First-principles data

compound, symmetry, case, method, DMFT spectral gap in the paramagnetic state [eV], DMFT mass renormalization, DMFT-calculated electronic heat capacity coefficient per f.u. [mJ/(mol K²)], long-time local moment from DMFT [μB], DMFT instantaneous local magnetic moment [μB]
Ta3Mn2GaN (tantalum manganese gallium nitride), No. 227, "double counting: fixed, bands: r2scan, kelvin: 600", "r²SCAN+DMFT at 600 K with a fixed double counting, paramagnetic", 0.0, 1.48, 21.2, 0.61, 2.11